BLYP predicts that Zr3ON in R3c (remark: doubtful: it includes the strain energy of another functional's geometry) has a ΔE_mix vs. R-3c Zr3O2 and R-3c Zr3N2 of -9.084 meV atom⁻¹.
BLYP gives Zr6ON3 in R3 (remark: doubtful: it includes the strain energy of another functional's geometry) a ΔE_mix vs. R-3c Zr3O2 and R-3c Zr3N2 of -13.70 meV atom⁻¹.